Relaxed structures from a DFT study of B on Ga's site at the As core of the 90° Shockley partial in GaAs (F-43m)

They can include metastable forms and reference structures, such as a clean host or a free molecule. Learned potentials proposed many of the starting structures, and made any amorphous part.

The defect in the dipole's cell (As288BGa287, charge -2), relaxed in r2SCAN:
576
Lattice="19.6274 -19.6999 0.0151 21.968 19.6999 -0.0305 0 0 16.0337" pbc="T T T"
Ga 22.713 -15.996 0.01
As 22.618 -13.538 0.009
Ga 17.988 -12.718 0.012
As 10.979 -10.275 0.019
As 17.967 -10.255 0.01
As 24.876 -10.23 0.004
Ga 20.289 -9.432 0.011
As 20.335 -6.973 0.015
As 27.202 -6.98 0.007
Ga 29.505 -6.191 0.024
Ga 8.597 -6.122 0.015
Ga 15.706 -6.144 0.006
Ga 22.656 -6.141 0.016
As 8.505 -3.663 0.016
As 15.841 -3.686 0.003
As 22.794 -3.683 0.021
As 29.553 -3.742 0.013
Ga 3.809 -2.867 0.009
Ga 18.205 -2.868 0.015
Ga 25.124 -2.848 0.027
As 18.556 -0.423 0.019
Ga 1.102 0.413 0.016
Ga 20.89 0.416 0.021
Ga 28.012 0.407 -0.009
As 35.42 2.799 -0.01
As 21.144 2.87 0.01
As 14.356 3.003 -0.004
Ga 23.478 3.701 0.012
Ga 37.729 3.69 -0.014
Ga 16.639 3.753 0.007
As 30.605 6.056 0.028
As 16.706 6.188 0.006
As 23.582 6.159 0.004
Ga 32.932 6.925 0.003
Ga 19 6.995 0
Ga 25.915 6.969 0.009
As 12.127 9.424 -0.006
As 19.02 9.442 -0.003
As 25.947 9.433 -0.002
Ga 14.435 10.191 0.003
Ga 21.318 10.267 -0.009
Ga 28.275 10.251 0.004
As 14.417 12.617 0.02
As 21.279 12.721 -0.018
As 28.248 12.719 -0.012
Ga 16.685 13.482 -0.023
Ga 23.581 13.545 -0.018
As 3.447 -0.415 0.074
Ga 7.908 0.399 0.058
Ga 30.585 3.549 0.082
Ga 31.845 -2.976 0.169
Ga 13.888 0.619 0.277
As 32.28 -0.544 0.628
Ga 11.643 0.611 1.308
As 34.642 -0.584 1.804
Ga 12.179 -6.056 1.943
As 12.244 -3.572 1.853
As 10.966 2.934 1.898
Ga 8.699 7.024 1.95
As 16.967 -16.825 2.009
Ga 19.27 -15.989 2.014
As 19.166 -13.534 2.012
As 26.042 -13.499 1.991
Ga 14.437 -12.793 2.013
Ga 21.472 -12.708 2.012
As 14.454 -10.294 2.008
As 21.448 -10.25 2.011
As 28.302 -10.245 1.994
Ga 30.605 -9.479 2.01
Ga 9.817 -9.404 2.025
Ga 16.79 -9.449 2.016
Ga 23.753 -9.408 2.013
As 30.598 -7.053 2.023
As 16.843 -6.975 2.023
As 23.801 -6.952 2.015
As 9.83 -6.907 2.013
Ga 19.184 -6.153 2.02
Ga 26.113 -6.116 2.013
As 5.025 -3.672 2.022
As 19.327 -3.691 2.029
As 26.255 -3.653 2.022
Ga 35.083 -3.002 1.977
Ga 21.674 -2.852 2.024
Ga 14.689 -2.811 1.984
Ga 28.591 -2.825 2.04
As 22.033 -0.407 2.019
As 29.128 -0.354 2.033
Ga 17.506 0.41 2.041
Ga 24.424 0.413 2.003
Ga 39.268 0.42 1.973
As 4.233 2.874 1.999
As 17.715 2.869 2.01
As 24.645 2.87 2.005
Ga 34.066 3.436 1.995
Ga 20.019 3.699 2.013
Ga 27.018 3.652 2.016
Ga 6.487 3.759 1.962
Ga 13.208 3.825 1.973
As 34.069 5.987 1.988
As 27.09 6.129 2.004
As 13.266 6.244 2.004
As 20.125 6.156 2.005
Ga 29.442 6.924 2.027
Ga 15.571 6.991 2.011
Ga 22.435 6.987 2.006
As 15.577 9.425 2.019
As 22.47 9.446 1.998
As 29.464 9.417 2.004
Ga 17.866 10.248 2.001
Ga 24.786 10.271 1.999
As 17.827 12.694 1.994
As 24.76 12.732 1.99
Ga 20.112 13.527 1.987
Ga 27.08 13.565 1.996
As 20.004 15.977 1.974
Ga 22.281 16.816 1.973
As 21.96 19.273 1.979
Ga 32.905 -6.336 2.051
As 32.878 -3.939 2.118
Ga 7.346 -2.793 2.062
As 15.213 -0.399 2.065
Ga 4.645 0.424 2.064
As 31.608 2.473 2.08
As 7.031 -0.338 2.203
B 31.16 0.302 2.164
As 11.756 -0.362 3.637
As 32.196 -0.499 3.793
Ga 11.194 -2.753 3.914
As 38.116 -0.431 3.935
Ga 35.711 0.347 3.899
Ga 9.854 3.809 3.926
As 9.843 6.241 3.944
As 20.434 -16.822 4.016
Ga 22.725 -15.989 4.021
As 15.661 -13.564 4.012
As 22.621 -13.534 4.015
Ga 17.983 -12.727 4.013
Ga 24.912 -12.7 4.01
As 10.979 -10.289 4.017
As 17.97 -10.265 4.014
As 24.881 -10.248 4.013
Ga 13.297 -9.405 4
Ga 20.291 -9.436 4.014
Ga 27.177 -9.425 4.003
As 20.344 -6.978 4.016
As 27.199 -6.983 4.017
As 13.324 -6.911 3.981
Ga 29.498 -6.193 4.023
Ga 15.681 -6.116 4.022
Ga 22.663 -6.136 4.017
Ga 8.674 -6.008 4.023
As 36.225 -3.751 4.005
As 22.81 -3.682 4.017
As 15.784 -3.647 4.034
As 8.701 -3.498 4.029
Ga 3.783 -2.879 4.015
Ga 18.17 -2.851 4.024
Ga 25.141 -2.843 4.028
As 3.442 -0.422 4.017
As 25.546 -0.409 4.014
Ga 1.121 0.42 3.995
Ga 20.886 0.417 4.031
As 35.384 2.802 3.985
As 14.282 2.872 3.96
As 21.156 2.871 4.01
As 7.571 3.001 3.991
Ga 16.578 3.685 4.006
Ga 23.492 3.699 4.009
Ga 37.71 3.673 3.972
As 30.604 6.031 4.025
As 16.678 6.14 4.012
As 23.595 6.163 4.004
Ga 32.93 6.906 3.99
Ga 12.133 7.03 4.004
Ga 18.978 6.965 4.007
Ga 25.928 6.982 4.002
As 19.007 9.417 4.002
As 12.127 9.457 4.009
As 25.969 9.455 3.997
Ga 14.436 10.216 4.032
Ga 21.306 10.252 4.002
Ga 28.305 10.288 4.001
As 21.269 12.707 3.993
As 28.308 12.777 3.993
Ga 16.679 13.505 4
Ga 23.57 13.533 3.991
As 23.454 15.987 3.982
Ga 18.847 16.822 3.971
As 29.548 -3.76 4.054
Ga 31.802 -2.891 4.052
As 18.531 -0.407 4.082
Ga 14.055 0.396 4.052
Ga 27.953 0.37 4.104
As 28.145 2.833 4.052
Ga 30.555 3.516 4.067
As 14.414 12.641 4.054
Ga 8.07 0.611 4.29
Ga 10.309 0.602 5.329
As 34.702 -0.488 5.926
Ga 39.261 0.41 5.944
As 10.937 2.928 5.907
As 16.945 -16.832 6.01
Ga 19.255 -16 6.017
As 19.156 -13.541 6.02
As 26.043 -13.495 6.027
Ga 14.479 -12.731 6.013
Ga 21.465 -12.716 6.02
As 14.475 -10.255 6.002
As 21.438 -10.258 6.02
As 28.311 -10.241 6.003
Ga 9.816 -9.411 6.019
Ga 16.807 -9.435 6.014
Ga 23.742 -9.418 6.014
Ga 30.609 -9.449 6.023
As 16.856 -6.972 6.011
As 23.784 -6.966 6.022
As 30.603 -7.02 6.032
As 9.829 -6.914 6.023
Ga 19.192 -6.154 6.015
Ga 12.175 -6.061 6.005
Ga 26.093 -6.139 6.022
As 5.001 -3.702 6.01
As 19.329 -3.698 6.012
As 26.216 -3.693 6.036
As 12.231 -3.571 6.005
Ga 21.672 -2.861 6.012
Ga 35.084 -2.912 6.002
Ga 7.307 -2.813 6.012
Ga 28.511 -2.805 6.046
As 22.017 -0.416 6.013
Ga 24.356 0.422 5.988
As 4.23 2.88 6.013
As 17.694 2.864 6.016
As 24.623 2.877 6.017
Ga 34.178 3.62 6.013
Ga 13.229 3.719 5.973
Ga 20.014 3.686 6.01
Ga 26.979 3.697 6.029
Ga 6.494 3.763 6.019
As 20.121 6.147 6.01
As 34.128 6.105 6
As 13.253 6.169 5.992
As 27.075 6.158 6.014
Ga 29.433 6.926 6.014
Ga 8.707 7.019 5.964
Ga 15.552 6.966 6.016
Ga 22.435 6.974 6.007
As 15.571 9.408 6.03
As 22.468 9.433 6.003
As 29.462 9.418 6.004
Ga 17.864 10.232 6.005
Ga 24.784 10.255 6.001
As 17.831 12.676 5.995
As 24.751 12.715 5.993
Ga 20.111 13.53 5.995
Ga 27.068 13.542 5.99
As 20.002 15.985 5.981
Ga 22.283 16.824 5.986
As 21.987 19.285 5.976
Ga 32.885 -6.213 6.052
As 32.848 -3.781 6.082
Ga 14.644 -2.784 6.059
As 29.141 -0.455 6.081
As 6.751 -0.401 6.095
Ga 32.208 0.313 6.11
Ga 4.469 0.414 6.055
Ga 17.331 0.417 6.077
As 31.829 2.773 6.096
As 14.934 -0.333 6.202
As 10.201 -0.387 7.64
Ga 10.818 -2.777 7.912
Ga 27.766 0.37 7.889
Ga 35.88 0.365 7.852
Ga 9.87 3.778 7.927
As 20.424 -16.827 8.024
Ga 22.714 -15.995 8.026
As 15.666 -13.542 8.021
As 22.618 -13.537 8.024
Ga 17.987 -12.717 8.025
Ga 24.9 -12.673 8.018
As 10.976 -10.269 8.03
As 17.965 -10.255 8.024
As 24.877 -10.23 8.02
Ga 13.307 -9.428 8.01
Ga 20.285 -9.435 8.024
Ga 27.18 -9.424 8.008
As 13.355 -6.951 7.989
As 20.326 -6.977 8.027
As 27.202 -6.982 8.024
Ga 29.504 -6.187 8.039
Ga 8.598 -6.122 8.028
Ga 15.704 -6.144 8.018
Ga 22.643 -6.148 8.024
As 36.223 -3.79 7.987
As 8.506 -3.663 8.031
As 15.837 -3.687 8.014
As 22.766 -3.693 8.028
As 29.558 -3.747 8.046
Ga 3.811 -2.869 8.028
Ga 18.2 -2.871 8.02
Ga 25.085 -2.856 8.015
As 18.547 -0.426 8.019
As 25.407 -0.413 8.013
As 38.199 -0.438 7.964
Ga 1.112 0.414 8.044
Ga 20.875 0.417 8.002
As 28.13 2.828 8.018
As 35.419 2.808 8
As 7.627 2.882 8
As 21.141 2.869 8.019
As 14.357 3.003 8.01
Ga 23.475 3.699 8.018
Ga 37.726 3.696 7.992
Ga 16.641 3.752 8.02
As 30.589 6.073 8.03
As 9.838 6.213 7.962
As 16.708 6.188 8.021
As 23.584 6.158 8.016
Ga 32.924 6.933 8.001
Ga 12.135 6.995 7.991
Ga 19.003 6.993 8.015
Ga 25.915 6.975 8.02
As 12.128 9.427 7.998
As 19.02 9.44 8.013
As 25.947 9.437 8.012
Ga 14.422 10.233 8.024
Ga 28.279 10.245 8.011
Ga 21.319 10.264 8.008
As 14.391 12.673 8.044
As 21.279 12.718 8
As 28.251 12.714 8.001
Ga 16.681 13.476 7.996
Ga 23.582 13.542 7.999
As 23.474 15.997 7.99
Ga 18.84 16.802 7.986
As 3.453 -0.416 8.098
Ga 7.909 0.399 8.075
Ga 30.537 3.573 8.065
Ga 31.857 -2.999 8.18
Ga 13.893 0.618 8.292
As 32.344 -0.609 8.609
Ga 11.648 0.61 9.324
As 34.639 -0.603 9.721
As 12.246 -3.57 9.869
As 10.967 2.933 9.913
As 16.966 -16.822 10.017
Ga 19.27 -15.991 10.028
As 19.161 -13.537 10.026
As 26.041 -13.503 10.007
Ga 14.457 -12.757 10.026
Ga 21.467 -12.716 10.026
As 14.461 -10.271 10.023
As 21.436 -10.26 10.026
As 28.303 -10.252 10.008
Ga 30.613 -9.498 10.018
Ga 9.817 -9.398 10.038
Ga 16.795 -9.439 10.031
Ga 23.738 -9.428 10.027
As 30.605 -7.077 10.025
As 16.84 -6.97 10.038
As 23.769 -6.978 10.028
As 9.831 -6.903 10.029
Ga 19.177 -6.155 10.033
Ga 26.074 -6.162 10.024
Ga 12.181 -6.054 9.959
As 5.029 -3.675 10.039
As 19.306 -3.695 10.042
As 26.164 -3.711 10.025
Ga 35.085 -3.01 9.992
Ga 21.645 -2.86 10.031
Ga 28.47 -2.911 10.036
Ga 14.692 -2.81 10
As 28.707 -0.454 9.98
As 21.938 -0.41 10.037
Ga 24.276 0.431 10.004
Ga 39.253 0.422 9.981
As 4.233 2.872 10.016
As 17.716 2.865 10.024
As 24.62 2.876 10.027
Ga 34.126 3.55 10.002
Ga 20.02 3.694 10.028
Ga 26.996 3.675 10.027
Ga 6.487 3.756 9.979
Ga 13.21 3.825 9.988
As 27.079 6.145 10.026
As 34.089 6.059 10.001
As 13.266 6.245 10.017
As 20.128 6.152 10.021
Ga 29.432 6.933 10.039
Ga 8.699 7.018 9.964
Ga 15.57 6.995 10.022
Ga 22.438 6.983 10.021
As 15.573 9.433 10.027
As 22.473 9.442 10.015
As 29.463 9.424 10.021
Ga 17.867 10.245 10.018
Ga 24.788 10.271 10.015
As 17.827 12.689 10.011
As 24.762 12.732 10.007
Ga 20.111 13.526 10.004
Ga 27.084 13.56 10.011
As 20.002 15.978 9.989
Ga 22.28 16.816 9.991
As 21.949 19.272 9.999
Ga 32.891 -6.292 10.106
Ga 7.348 -2.795 10.079
As 15.219 -0.399 10.082
Ga 4.649 0.423 10.085
Ga 17.515 0.406 10.055
As 31.681 2.745 10.114
As 32.847 -3.87 10.202
As 7.034 -0.339 10.221
Ga 30.985 0.356 10.384
As 11.761 -0.361 11.655
Ga 11.198 -2.752 11.932
As 38.056 -0.432 11.925
Ga 35.654 0.393 11.868
Ga 9.855 3.806 11.943
As 20.429 -16.826 12.032
Ga 22.721 -15.996 12.037
As 15.665 -13.553 12.026
As 22.612 -13.545 12.032
Ga 17.987 -12.726 12.029
Ga 24.903 -12.719 12.026
As 10.979 -10.27 12.037
As 17.966 -10.265 12.03
As 24.862 -10.273 12.029
Ga 27.158 -9.47 12.018
Ga 13.302 -9.395 12.02
Ga 20.285 -9.443 12.031
As 20.327 -6.985 12.033
As 27.156 -7.039 12.027
As 13.325 -6.903 12
Ga 29.466 -6.323 12.027
Ga 22.641 -6.151 12.031
Ga 15.683 -6.113 12.042
Ga 8.677 -6.008 12.042
As 29.453 -3.912 12.021
As 36.223 -3.757 12.018
As 22.761 -3.697 12.033
As 8.704 -3.497 12.047
Ga 3.785 -2.88 12.031
Ga 18.169 -2.852 12.048
Ga 25.077 -2.871 12.027
As 3.438 -0.424 12.034
As 25.337 -0.418 12.027
Ga 1.114 0.417 12.012
Ga 27.642 0.396 11.968
As 35.397 2.843 11.991
As 14.282 2.872 11.978
As 21.148 2.871 12.035
As 7.571 2.999 12.008
Ga 16.58 3.681 12.021
Ga 23.479 3.704 12.03
Ga 37.733 3.685 11.985
As 16.68 6.136 12.021
As 9.842 6.238 11.961
As 23.593 6.166 12.027
Ga 32.934 6.932 12.015
Ga 12.134 7.023 12.022
Ga 18.98 6.961 12.024
Ga 25.925 6.992 12.025
As 12.126 9.448 12.026
As 19.009 9.414 12.018
As 25.968 9.461 12.018
Ga 14.436 10.204 12.045
Ga 21.308 10.25 12.017
Ga 28.305 10.289 12.023
As 21.271 12.705 12.008
As 28.31 12.777 12.012
Ga 16.68 13.494 12.018
Ga 23.572 13.532 12.008
As 23.457 15.986 11.997
Ga 18.84 16.819 11.983
As 15.783 -3.645 12.054
As 18.52 -0.408 12.114
Ga 14.062 0.396 12.07
Ga 20.867 0.419 12.077
As 28.136 2.828 12.05
Ga 30.561 3.599 12.112
As 30.59 6.088 12.07
As 14.416 12.631 12.075
Ga 31.671 -3.043 12.208
Ga 8.073 0.61 12.306
As 31.139 -0.642 12.708
Ga 10.312 0.601 13.347
As 28.883 -0.611 13.816
As 34.754 -0.481 13.931
As 10.937 2.927 13.925
As 16.942 -16.832 14.028
Ga 19.255 -16.004 14.035
As 19.151 -13.546 14.038
As 26.039 -13.5 14.045
Ga 14.497 -12.714 14.032
Ga 21.459 -12.725 14.038
As 21.428 -10.268 14.038
As 28.306 -10.252 14.023
As 14.482 -10.243 14.022
Ga 30.609 -9.472 14.048
Ga 9.818 -9.408 14.046
Ga 16.813 -9.428 14.034
Ga 23.73 -9.438 14.032
As 16.858 -6.967 14.032
As 23.758 -6.989 14.038
As 9.83 -6.912 14.044
Ga 19.194 -6.152 14.039
Ga 26.064 -6.19 14.035
Ga 12.177 -6.059 14.026
As 5.002 -3.702 14.027
As 19.33 -3.696 14.04
As 26.131 -3.745 14.04
As 12.232 -3.569 14.026
Ga 28.432 -3.012 14.008
Ga 21.671 -2.86 14.049
Ga 35.07 -2.937 14.01
Ga 7.308 -2.813 14.029
Ga 39.218 0.41 13.951
As 4.228 2.877 14.03
As 17.692 2.865 14.037
As 24.618 2.883 14.041
Ga 13.228 3.718 13.992
Ga 20.011 3.686 14.036
Ga 26.973 3.695 14.027
Ga 34.22 3.671 14.038
Ga 6.493 3.759 14.037
As 20.12 6.146 14.031
As 34.146 6.14 14.019
As 13.252 6.168 14.012
As 27.075 6.157 14.034
Ga 8.704 7.01 13.983
Ga 15.555 6.953 14.027
Ga 22.433 6.976 14.028
As 15.578 9.39 14.036
As 22.467 9.435 14.022
As 29.459 9.429 14.036
Ga 17.866 10.229 14.021
Ga 24.783 10.257 14.022
As 17.835 12.676 14.012
As 24.751 12.716 14.012
Ga 20.114 13.531 14.008
Ga 27.069 13.543 14.008
As 20.004 15.988 13.992
Ga 22.284 16.826 13.998
As 21.959 19.284 13.982
As 30.601 -7.045 14.055
Ga 32.894 -6.271 14.089
Ga 14.646 -2.783 14.082
As 6.752 -0.402 14.11
As 22.012 -0.415 14.066
Ga 4.47 0.413 14.069
Ga 17.331 0.418 14.11
Ga 24.345 0.433 14.072
As 31.889 2.825 14.122
Ga 29.428 6.942 14.064
As 32.856 -3.838 14.153
As 14.934 -0.332 14.226
Ga 32.504 0.438 14.398
As 10.2 -0.387 15.656
Ga 10.816 -2.777 15.931
Ga 35.865 0.351 15.93
Ga 9.868 3.777 15.946
As 20.422 -16.827 16.042
As 15.667 -13.548 16.041
Ga 24.9 -12.673 16.036
Ga 13.309 -9.431 16.033
Ga 27.179 -9.424 16.027
As 13.357 -6.953 16.009
As 36.226 -3.776 16.002
As 25.584 -0.415 16.009
As 38.193 -0.441 15.992
As 7.625 2.882 16.018
As 28.175 2.857 16.002
As 9.836 6.211 15.983
Ga 12.132 6.993 16.014
As 23.473 15.999 16.004
Ga 18.848 16.802 16.001
